DFT-r2SCAN predicts that Ti2MoZn in P4/mmm has an E_f of -0.22 eV per atom.
DFT-r2SCAN predicts that monoclinic Nb5YC6 in C2/m has an E_f of -0.59 eV per atom.
DFT-r2SCAN predicts that SnAs2 in C2/m has an E_f of -0.01 eV per atom.
DFT-PBEsol predicts that Sc4SiSe3 in I4/mmm has an E_f of -1.51 eV per atom.
r2SCAN+U predicts that monoclinic MnNiAg2O4 in P2/m has an E_f of -1.16 eV per atom.
r2SCAN+rVV10 predicts that monoclinic Mg3K2Te4 in Cm has an E_f of -1.13 eV per atom.
DFT-r2SCAN gives double perovskite WMgBa2O6 an E_f of -3.01 eV per atom.
r2SCAN+rVV10 predicts that karrooite (Ti2MgO5) has an E_f of -3.32 eV per atom. Measurements on it find a formation enthalpy of -2509.3 kJ/mol (298 K, solution calorimetry).
DFT-r2SCAN gives CaLaCrO4F3 in Cc an E_f of -3.22 eV per atom.
DFT-HSE06 predicts that In2Ga2AsP3 in C2 has an E_f of -0.41 eV per atom.
DFT-r2SCAN predicts that rhombohedral NbTiCd2O6 in R-3 has an E_f of -2.42 eV per atom.
r2SCAN+rVV10 gives orthorhombic PbAu2P2 in Cmcm an E_f of -0.16 eV per atom.